Simulation summary

| compound | theory | G [GPa] | Young's modulus E [GPa] | Poisson's ratio ν | theoretical density [g/cm^3] | bulk modulus [GPa] | A<sub>U</sub> | measured |
|---|---|---|---|---|---|---|---|---|
| orthorhombic AgInSe<sub>2</sub> | r2SCAN+rVV10 | 12.4 | 34.5 | 0.39 | 5.72 | 52.9 | 0.29 | AgInSe2 (chalcopyrite, I-42d): density = 5.81 g/cm³ (X-ray), bulk modulus = 42 GPa |